DFT (PBEsol) run on full-Heusler Co2FeAl, zinc on the cobalt site, 1 out of 16 finished: substitutional energy = 0.96 eV
MACE-MPA-0 (machine-learned potential) run on Sc3GeN2 (P63/mmc), arsenic on the nitrogen site, 1 out of 12 finished: substitutional energy = 2.97 eV
AM05 run on KNaLi2S2 (P4mm), Ba substituting for K, 1 in 4 (remark: doubtful: it includes the strain energy of another functional's geometry) finished: substitutional energy = 0.32 eV
r²SCAN+SOC run on Zr4Ta2C5 (C2/m), Ge substituting for C (site 2 of 3), 1 in 15 (remark: doubtful: it includes the strain energy of another functional's geometry) finished: substitutional energy = 3.07 eV